Calculated properties

We ran hybrid DFT (HSE06) on tetragonal Nb₂GeAs₃ (#115) and found that its elastic stiffness constant C33 is 301.7 GPa, its elastic stiffness constant C44 is 79.60 GPa, its Poisson's ratio (Voigt–Reuss–Hill average) is 0.298, its longitudinal wave velocity of the polycrystalline aggregate is 5.608 km/s, its transverse sound velocity vt of the polycrystalline aggregate is 3.010 km/s and its Debye temperature from elastic constants is 388.7 K. When ZrSe (P-62m) is calculated with DFT (PBEsol), the elastic stiffness constant C33 is 192.6 GPa, the elastic stiffness constant C44 is 66.42 GPa, the Poisson's ratio (Voigt–Reuss–Hill average) is 0.336, the longitudinal wave velocity of the polycrystalline aggregate is 5.010 km/s, the transverse sound velocity vt of the polycrystalline aggregate is 2.489 km/s and the Debye temperature from elastic constants is 296.8 K. When tetragonal Nb₄CrMoB₄ (#83) (fixed Nb₄CrCuB₄ cell) is calculated with DFT (PBEsol), the elastic stiffness constant C33 is 528.5 GPa, the elastic stiffness constant C44 is 234.4 GPa, the Poisson's ratio (Voigt–Reuss–Hill average) is 0.223, the longitudinal wave velocity of the polycrystalline aggregate is 8.510 km/s, the transverse sound velocity vt of the polycrystalline aggregate is 5.083 km/s and the Debye temperature from elastic constants is 747.8 K. We ran DFT (PBEsol) on WTa5Ag2 (P-4m2) and found that its elastic stiffness constant C33 is 405.1 GPa, its elastic stiffness constant C44 is 29.08 GPa, its Poisson's ratio (Voigt–Reuss–Hill average) is 0.375, its longitudinal wave velocity of the polycrystalline aggregate is 4.246 km/s, its transverse sound velocity vt of the polycrystalline aggregate is 1.897 km/s and its Debye temperature from elastic constants is 247.4 K. When rhombohedral CdS (#160) is calculated with DFT (r2SCAN), the elastic stiffness constant C33 is 93.50 GPa, the elastic stiffness constant C44 is 14.74 GPa, the Poisson's ratio (Voigt–Reuss–Hill average) is 0.372, the longitudinal wave velocity of the polycrystalline aggregate is 4.193 km/s, the transverse sound velocity vt of the polycrystalline aggregate is 1.895 km/s and the Debye temperature from elastic constants is 216.4 K. In the lab, CdS (P63mc) shows a longitudinal speed of sound of 4.5 km/s (single crystal, 300 K, piezoelectrically active mode). In the lab, CdS (hexagonal, P63mc) shows a Poisson's ratio of 0.38 (293 K, polycrystal average from single-crystal data) and a Debye temperature of 215 K. In the lab, CdS (hexagonal, class 6mm, P63mc) shows a transverse speed of sound of 1800 m/s (piezoelectrically stiffened shear mode v4D). We ran DFT (PBEsol) on tetragonal Na₂InBO₄ (#82) and found that its elastic stiffness constant C33 is 80.93 GPa, its elastic stiffness constant C44 is 59.34 GPa, its Poisson's ratio (Voigt–Reuss–Hill average) is 0.331, its longitudinal wave velocity of the polycrystalline aggregate is 5.633 km/s, its transverse sound velocity vt of the polycrystalline aggregate is 2.830 km/s and its Debye temperature from elastic constants is 414.1 K. When rhombohedral Nb₃Mo₃GaGe (#146) (fixed Nb₃Mo₃SnGe cell) is calculated with DFT (PBEsol), the elastic stiffness constant C33 is 287.9 GPa, the elastic stiffness constant C44 is 105.9 GPa, the Poisson's ratio (Voigt–Reuss–Hill average) is 0.277, the longitudinal wave velocity of the polycrystalline aggregate is 5.849 km/s, the transverse sound velocity vt of the polycrystalline aggregate is 3.251 km/s and the Debye temperature from elastic constants is 424.4 K. We ran hybrid DFT (HSE06) on trigonal MgYRh₂Sn₂ (#164) and found that its elastic stiffness constant C33 is 119.6 GPa, its elastic stiffness constant C44 is 49.41 GPa, its Poisson's ratio (Voigt–Reuss–Hill average) is 0.301, its longitudinal wave velocity of the polycrystalline aggregate is 4.502 km/s, its transverse sound velocity vt of the polycrystalline aggregate is 2.401 km/s and its Debye temperature from elastic constants is 294.5 K.